Simulation summary

[LAK with a full core hole on r²SCAN geometries] InGaZnO₄ quenched into the amorphous state at 3 K ps⁻¹, O atom (neighbours Ga at 1.88 Å (which has 4 O), Ga at 1.92 Å (3 O), Zn at 1.98 Å (4 O), Zn at 2.19 Å (4 O); 2.12 Å from the defect) at an O vacancy (charge 0; the missing O was bonded to 1 In, 1 Ga and 1 Zn; nearest metals Ga at 1.5 Å, Zn at 1.8 Å, In at 1.8 Å, In at 3.4 Å and Zn at 3.4 Å) (remark: such values missed their lab check; a learned potential made the glass): O K-edge XANES onset shift (same atom, with defect minus without) = -0.63 eV, shift of the intensity-weighted mean energy of the O K-edge absorption vs. the same atom with the defect absent = -0.40 eV
[r²SCAN with a full core hole] amorphous oxide of In and Ga in the atomic ratio 1:1, O atom (of a hydroxyl; neighbours In at 2.13 Å (which has 6 O), In at 2.13 Å (5 O); H at 0.982 Å; 0.98 Å from the defect) at interstitial H (charge +1; as a hydroxyl; nearest metals Ga at 2.4 Å, In at 2.7 Å, In at 2.8 Å, Ga at 3.1 Å and Ga at 3.3 Å) (remark: such values missed their lab check; a learned potential made the glass): O K-edge XANES onset shift (same atom, with defect minus without) = 1.80 eV, shift of the intensity-weighted mean energy of the O K-edge absorption vs. the same atom with the defect absent = 0.76 eV
[r²SCAN with half a core hole] amorphous oxide of In and Zn in the atomic ratio 1:3, O atom (neighbours Zn at 1.93 Å (which has 4 O), Zn at 1.94 Å (4 O), Zn at 1.97 Å (4 O), Zn at 1.97 Å (4 O); 2.82 Å from the defect) at an O vacancy (charge 0; the missing O was bonded to 1 In and 3 Zn; nearest metals Zn at 1.7 Å, In at 1.9 Å, Zn at 2.1 Å, Zn at 2.4 Å and Zn at 3.2 Å) (remark: such values missed their lab check; a learned potential made the glass; it may ionize in a larger cell): O K-edge XANES onset shift (same atom, with defect minus without) = -0.36 eV, shift of the intensity-weighted mean energy of the O K-edge absorption vs. the same atom with the defect absent = -0.02 eV
[r²SCAN with half a core hole] amorphous phase of In-Ga-Zn-O with 2:1:1 cation stoichiometry, O atom (of a hydroxyl; neighbours In at 2.22 Å (which has 5 O), In at 2.30 Å (6 O), In at 2.45 Å (6 O); H at 0.986 Å; 0.99 Å from the defect) at interstitial H (charge +1; as a hydroxyl; nearest metals In at 2.6 Å, Ga at 2.6 Å, In at 2.6 Å, Ga at 2.6 Å and In at 2.9 Å) (remark: such values missed their lab check; a learned potential made the glass; includes a lasting rearrangement of the glass): O K-edge XANES onset shift (same atom, with defect minus without) = 1.64 eV, shift of the intensity-weighted mean energy of the O K-edge absorption vs. the same atom with the defect absent = 1.08 eV
[r²SCAN with a full core hole] amorphous oxide of In and Zn in the atomic ratio 1:1, O atom (neighbours Zn at 1.93 Å (which has 4 O), Zn at 1.96 Å (2 O), Zn at 1.97 Å (5 O), In at 2.12 Å (5 O); 3.06 Å from the defect) at an O vacancy (charge 0; the missing O was bonded to 1 In and 3 Zn; nearest metals Zn at 1.4 Å, Zn at 1.8 Å, Zn at 1.9 Å, In at 2.3 Å and Zn at 3.0 Å) (remark: such values missed their lab check; a learned potential made the glass): O K-edge XANES onset shift (same atom, with defect minus without) = -0.10 eV, shift of the intensity-weighted mean energy of the O K-edge absorption vs. the same atom with the defect absent = 0.04 eV
[LAK with a full core hole on r²SCAN geometries] amorphous oxide of In and Ga in the atomic ratio 3:1, O atom (neighbours In at 2.07 Å (which has 4 O), In at 2.15 Å (6 O), In at 2.20 Å (6 O); 2.83 Å from the defect) at an O vacancy (charge 0; the missing O was bonded to 2 In and 1 Ga; nearest metals Ga at 1.6 Å, In at 2.0 Å, In at 2.2 Å, Ga at 3.0 Å and In at 3.5 Å) (remark: such values missed their lab check; a learned potential made the glass): O K-edge XANES onset shift (same atom, with defect minus without) = -0.54 eV, shift of the intensity-weighted mean energy of the O K-edge absorption vs. the same atom with the defect absent = -0.15 eV
[r²SCAN with half a core hole] amorphous In-Ga-Zn oxide (In:Ga:Zn = 1:3:6), O atom (neighbours Ga at 1.86 Å (which has 4 O), Ga at 1.98 Å (4 O), Zn at 2.06 Å (4 O), Zn at 2.08 Å (4 O); 3.01 Å from the defect) at an O vacancy (charge 0; the missing O was bonded to 2 Ga and 1 Zn; nearest metals Ga at 1.3 Å, Ga at 1.7 Å, Zn at 2.3 Å, Ga at 3.1 Å and Zn at 3.1 Å) (remark: such values missed their lab check; a learned potential made the glass): O K-edge XANES onset shift (same atom, with defect minus without) = -0.03 eV, shift of the intensity-weighted mean energy of the O K-edge absorption vs. the same atom with the defect absent = -0.07 eV
[LAK with a full core hole on r²SCAN geometries] amorphous form of In₂O₃, O atom (of those within 4 Å) whose 1s level changes most at an O vacancy (charge 0) (remark: such values missed their lab check; a learned potential made the glass; most sites may ionize in a larger cell; some sites aren't minima in HSE06; some sites include a lasting rearrangement of the glass): O K-edge XAS onset shift vs. the same atom without the defect (mean of 12 sites) = -0.29 eV, O K-edge absorption onset shift relative to the same atom without the defect, minimum over 12 sites = -0.83 eV, O K-edge absorption onset shift relative to the same atom without the defect, maximum over 12 sites = 0.22 eV, 1σ width of the distribution of O K-edge absorption onset shifts over 12 sites = 0.30 eV, shift of the onset of the O K-edge absorption (relative to the same atom without the defect, mean over the 5 sites where it's bonded to 3 In) = -0.34 eV, shift of the onset of the O K-edge absorption (relative to the same atom without the defect, mean over the 7 sites where it's bonded to 4 In) = -0.26 eV
[r²SCAN with half a core hole] amorphous phase of In-Ga-Zn-O with 3:1:2 cation stoichiometry, O atom (neighbours Zn at 1.97 Å (which has 3 O), Zn at 2.00 Å (4 O), Zn at 2.09 Å (4 O), In at 2.10 Å (5 O); 2.43 Å from the defect) at an O vacancy (charge 0; the missing O was bonded to 2 In and 2 Zn; nearest metals Zn at 1.7 Å, In at 2.0 Å, Zn at 2.3 Å, In at 2.5 Å and In at 3.2 Å) (remark: such values missed their lab check; a learned potential made the glass; it may ionize in a larger cell): O K-edge XANES onset shift (same atom, with defect minus without) = 0.10 eV, shift of the intensity-weighted mean energy of the O K-edge absorption vs. the same atom with the defect absent = -0.27 eV
[LAK with a full core hole on r²SCAN geometries] amorphous In-Ga-Zn oxide (In:Ga:Zn = 1:2:1), O atom (of a hydroxyl; neighbours Ga at 1.92 Å (which has 4 O), Ga at 1.99 Å (5 O); H at 0.981 Å; 0.98 Å from the defect) at interstitial H (charge +1; as a hydroxyl; nearest metals Ga at 2.4 Å, Ga at 2.4 Å, Ga at 2.7 Å, Ga at 2.8 Å and Ga at 3.2 Å) (remark: such values missed their lab check; a learned potential made the glass; includes a lasting rearrangement of the glass): O K-edge XANES onset shift (same atom, with defect minus without) = 0.92 eV, shift of the intensity-weighted mean energy of the O K-edge absorption vs. the same atom with the defect absent = 0.79 eV
[LAK with a full core hole on r²SCAN geometries] amorphous phase of In-Ga-Zn-O with 10:1:1 cation stoichiometry, O atom (neighbours In at 2.16 Å (which has 6 O), In at 2.19 Å (5 O), In at 2.21 Å (5 O), In at 2.41 Å (6 O); 1.77 Å from the defect) at an O vacancy (charge +2; the missing O was bonded to 3 In; nearest metals In at 1.7 Å, In at 2.3 Å, In at 2.4 Å, In at 3.1 Å and In at 3.3 Å) (remark: such values missed their lab check; a learned potential made the glass; includes a lasting rearrangement of the glass): O K-edge XANES onset shift (same atom, with defect minus without) = 0.14 eV, shift of the intensity-weighted mean energy of the O K-edge absorption vs. the same atom with the defect absent = -0.03 eV